Computed values

r2SCAN+rVV10 run on C13H14ClN (space group P21) finished: mh* along b = 2.5 mₑ, m*h,a = 3.3 mₑ